Computed values

[PBE+D3] Cd₂SbPS₆ [Cm], freestanding sheet, 1-layer: CBM effective mass = 0.22 mₑ
[DFT (PBE)] Zn₃CdO₄ [P4̄3m] (remark: doubtful: the gap is so narrow that the bands may be inverted): CBM effective mass = 0.06 mₑ
[r2SCAN meta-GGA] SnSi2GeO8 [C2]: CBM effective mass = 0.60 mₑ
[DFT (PBE)] ZrGeSi₄O₁₂ [C222]: CBM effective mass = 0.71 mₑ
[DFT (PBE)] YScTa2O8 [P1]: CBM effective mass = 2.00 mₑ
[PBE+D3(BJ)] In₂SSe₂ [Cm]: CBM effective mass = 0.30 mₑ
[DFT-LDA] Cs3Rb3Au2Ge8 [Pmm2]: CBM effective mass = 0.60 mₑ
[DFT (PBEsol)] SnSi3S4Se4 [P1]: CBM effective mass = 0.39 mₑ
[DFT (PBE)] Ge₂Si₂N₄SO [Cm]: CBM effective mass = 0.39 mₑ
[DFT (PBE)] Zn₆TeSO₄ [Cm]: CBM effective mass = 0.12 mₑ
[DFT (PBE)] Al₅PAs₄ [Imm2] (remark: doubtful): CBM effective mass = 0.33 mₑ
[DFT (PBEsol)] W₂CrMoO₁₂ [Imm2] (remark: doubtful): CBM effective mass = 8.89 mₑ
[DFT (PBEsol)] Cd₃Zn₂S₃Se₂ [R3m]: CBM effective mass = 0.10 mₑ
[GLLB-SC] ZrTiSn₂S₈ [P2] (remark: doubtful): CBM effective mass = 0.66 mₑ
[rSCAN] Si₃Ge₂Sn [Cm] (remark: doubtful: the gap is so narrow that the bands may be inverted): CBM effective mass = 0.24 mₑ
[DFT-LDA] orthorhombic SiP2 [Pbam]: CBM effective mass = 0.31 mₑ